Computed values

According to r2SCAN meta-GGA, the BaTa$_{2}$O$_{6}$(11$\bar{2}$0) surface in P$\bar{3}$1m (t$_{film}$ = 10.7 Å) has an IP of 7.42 eV.

According to HISS, the NaAuSe$_{2}$(010) surface in P2$_{1}$/c (t$_{film}$ = 16.7 Å) has an IP of 5.67 eV.

According to r2SCAN meta-GGA, the K$_{2}$TlPO$_{4}$(100) surface in Imm2 (t$_{film}$ = 11.3 Å) has an IP of 4.95 eV.

According to GGA-PBEsol, a slab cut parallel to the (11$\bar{2}$0) plane of Rb$_{3}$HCl$_{2}$ (approx. thickness: 9 Å, orientation: {110} (parent cubic basis), substitution: Tl for outermost Rb) has an IP of 4.06 eV.

According to HISS+SOC, a freestanding sheet of Sb$_{2}$STe$_{2}$ (remark: doubtful) has an IP of 5.95 eV.

According to r2SCAN+D3(BJ), a freestanding sheet of In$_{2}$Ga$_{2}$S$_{3}$Se in Cm (1-layer) (remark: doubtful) has an IP of 6.48 eV.

At the HSE12s level, the Rb$_{2}$MgFeH$_{6}$(11$\bar{2}$0) surface in P$\bar{3}$m1 (t$_{film}$ = 9.0 Å) shows an IP of 4.58 eV.

According to r2SCAN+D4, the (11-20) surface of Cd4ZnS4Se in R3m (8.2 Å film) has an IP of 6.20 eV.

According to HSE06 hybrid DFT, the (001) surface of RaAg2SiSe4 in I222 (8.4 Å film) has an IP of 5.83 eV.

According to GGA-PBEsol, the (001) surface of GdVO4 in I41/a (8.5 Å film) has an IP of 7.16 eV.

According to r2SCAN meta-GGA, the SrAl$_{2}$Ge$_{2}$O$_{8}$(10$\bar{1}$1) surface in P$\bar{3}$ (t$_{film}$ = 11.9 Å) has an IP of 6.18 eV.

At the r2SCAN meta-GGA level, the (11-20) surface of YAgS2 in P3m1 (8.0 Å film) shows an IP of 5.42 eV.

According to r2SCAN+D3(BJ), a freestanding sheet of Sn$_{4}$GeSSe$_{9}$ in Cm (layer count 2) (remark: doubtful) has an IP of 6.15 eV.

According to HSE06 hybrid DFT, a freestanding sheet of TlBr in Cmcm (layer count 2) has an IP of 5.61 eV.

At the vdW-DF-C09 level, the BaHfS$_{3}$(10$\bar{1}$0) surface in R$\bar{3}$c (t$_{film}$ = 8.1 Å) shows an IP of 5.85 eV.

According to v2-sregTM, the InBiTe$_{2}$(11$\bar{2}$0) surface in R$\bar{3}$m (t$_{film}$ = 4.5 Å) has an IP of 4.53 eV.